Calculated properties

* cubic Ca$_{2}$TiSnO$_{6}$ (#225): AM05 volume 12 Å³ per atom